Computed values

r2SCAN predicts that Ni2RhAu (P4/mmm) has an Au-site Vzz of 9.31 ×10²¹ V/m², an Au quadrupolar asymmetry parameter ηQ of 0.00, a magnitude of the Au quadrupole coupling constant of 123 MHz and a highest nuclear quadrupole resonance frequency of gold of 61.6 MHz. r2SCAN predicts that SrAu4In (F-43m) has an Au-site Vzz of -23.0 ×10²¹ V/m², an Au quadrupolar asymmetry parameter ηQ of 0.00, a magnitude of the Au quadrupole coupling constant of 305 MHz and a highest nuclear quadrupole resonance frequency of gold of 152 MHz. r2SCAN gives Ba2CaAl (Imm2) a Ca-site Vzz of 2.58 ×10²¹ V/m², a Ca quadrupolar asymmetry parameter ηQ of 0.08, a magnitude of the Ca quadrupole coupling constant of 2.55 MHz, a highest nuclear quadrupole resonance frequency of calcium of 0.546 MHz, an Al-site Vzz of 1.21 ×10²¹ V/m² and an Al quadrupolar asymmetry parameter ηQ of 0.04. r2SCAN gives TiNiIr (P63/mmc) an Ir-site Vzz of -22.2 ×10²¹ V/m², an Ir quadrupolar asymmetry parameter ηQ of 0.00, a magnitude of the Ir quadrupole coupling constant of 438 MHz and a highest nuclear quadrupole resonance frequency of iridium of 219 MHz. r2SCAN predicts that Ag2AuBi (Cmcm) has an Au-site Vzz of -8.77 ×10²¹ V/m², an Au quadrupolar asymmetry parameter ηQ of 0.47, a magnitude of the Au quadrupole coupling constant of 116 MHz and a highest nuclear quadrupole resonance frequency of gold of 60.1 MHz. r2SCAN predicts that Y4Ir2InGe4 (C2/m) has an Ir-site Vzz of 12.1 ×10²¹ V/m², an Ir quadrupolar asymmetry parameter ηQ of 0.77, a magnitude of the Ir quadrupole coupling constant of 239 MHz and a highest nuclear quadrupole resonance frequency of iridium of 131 MHz. r2SCAN predicts that Ti2Mn2RuIrSi2 (P-4m2) has an Ir-site Vzz of -0.28 ×10²¹ V/m². r2SCAN predicts that Cu3Au2Be2 (C2/m) has an Au-site Vzz of -18.6 ×10²¹ V/m², an Au quadrupolar asymmetry parameter ηQ of 0.44, a magnitude of the Au quadrupole coupling constant of 245 MHz, a highest nuclear quadrupole resonance frequency of gold of 127 MHz and a Be-site Vzz of 0.18 ×10²¹ V/m². r2SCAN+rVV10 gives Rb2HgCdBr6 (C2/m) a Hg-site Vzz of -21.6 ×10²¹ V/m² and a Hg quadrupolar asymmetry parameter ηQ of 0.47. r2SCAN+rVV10 gives ordered HgTe0.5Se0.5 (P-4m2) a Hg-site Vzz of 0.81 ×10²¹ V/m², a Hg quadrupolar asymmetry parameter ηQ of 0.83, a magnitude of the Hg quadrupole coupling constant of 7.62 MHz and a highest nuclear quadrupole resonance frequency of mercury of 4.22 MHz. r2SCAN gives La3RhIn (C2/m) a Rh-site Vzz of -8.59 ×10²¹ V/m², a Rh quadrupolar asymmetry parameter ηQ of 0.11, an In-site Vzz of -10.6 ×10²¹ V/m², an In quadrupolar asymmetry parameter ηQ of 0.46, a magnitude of the In quadrupole coupling constant of 199 MHz and a highest nuclear quadrupole resonance frequency of indium of 32.6 MHz. r2SCAN predicts that Ag3OsI2F6 (C2/m) has an Os-site Vzz of 3.86 ×10²¹ V/m², an Os quadrupolar asymmetry parameter ηQ of 0.32, a magnitude of the Os quadrupole coupling constant of 80.2 MHz and a highest nuclear quadrupole resonance frequency of osmium of 40.8 MHz. r2SCAN gives L12 ZrIr3 (Pm-3m) an Ir-site Vzz of -4.71 ×10²¹ V/m², an Ir quadrupolar asymmetry parameter ηQ of 0.00, a magnitude of the Ir quadrupole coupling constant of 92.8 MHz and a highest nuclear quadrupole resonance frequency of iridium of 46.4 MHz. r2SCAN+rVV10 predicts that Ta2PtTe6 (C2/m) has a Pt-site Vzz of 7.52 ×10²¹ V/m² and a Pt quadrupolar asymmetry parameter ηQ of 0.79. r2SCAN gives Hf6IrSb2 (P-62m) an Ir-site Vzz of 41.6 ×10²¹ V/m², an Ir quadrupolar asymmetry parameter ηQ of 0.00, a magnitude of the Ir quadrupole coupling constant of 822 MHz and a highest nuclear quadrupole resonance frequency of iridium of 411 MHz. r2SCAN gives Y3Mg3PdPtCu (P-6) a Pt-site Vzz of 24.1 ×10²¹ V/m² and a Pt quadrupolar asymmetry parameter ηQ of 0.00. r2SCAN gives Sc2MgPt4In (P4/mmm) a Pt-site Vzz of 4.92 ×10²¹ V/m² and a Pt quadrupolar asymmetry parameter ηQ of 0.52. r2SCAN gives Sc2RuPt (P4/mmm) a Pt-site Vzz of -21.8 ×10²¹ V/m² and a Pt quadrupolar asymmetry parameter ηQ of 0.00. r2SCAN+rVV10 gives Rb2AuGaCl6 (P1) an Au-site Vzz of -40.3 ×10²¹ V/m², an Au quadrupolar asymmetry parameter ηQ of 0.05, a magnitude of the Au quadrupole coupling constant of 534 MHz and a highest nuclear quadrupole resonance frequency of gold of 267 MHz. r2SCAN predicts that CaIrO3 (R-3c) has an Ir-site Vzz of 8.58 ×10²¹ V/m² and an Ir quadrupolar asymmetry parameter ηQ of 0.00. r2SCAN gives MgZr2Pt2 (P4/mbm) a Pt-site Vzz of 26.9 ×10²¹ V/m² and a Pt quadrupolar asymmetry parameter ηQ of 0.14. r2SCAN gives Cs2HgZn2H6 (P-1) a Hg-site Vzz of 5.27 ×10²¹ V/m² and a Hg quadrupolar asymmetry parameter ηQ of 0.71. r2SCAN predicts that LaRuIrGa2 (I-4m2) has an Ir-site Vzz of 30.0 ×10²¹ V/m², an Ir quadrupolar asymmetry parameter ηQ of 0.00, a magnitude of the Ir quadrupole coupling constant of 592 MHz and a highest nuclear quadrupole resonance frequency of iridium of 296 MHz. r2SCAN+rVV10 predicts that IrSe2 (P-1) has an Ir-site Vzz of -21.1 ×10²¹ V/m², an Ir quadrupolar asymmetry parameter ηQ of 0.18, a magnitude of the Ir quadrupole coupling constant of 416 MHz and a highest nuclear quadrupole resonance frequency of iridium of 209 MHz.